With RPBE on r2SCAN geometries, we obtain for Ca migration by the vacancy mechanism in Ta2AlC [P63/mmc] (starting from Ca on Al's site and a vacancy of Al, whose lowest pair has Ca moved to Ta's site) (remark: not checked against measurements; the host rearranges differently round the pair and the lone vacancy) a solute–vacancy binding energy (positive = attractive) of 0.08 eV.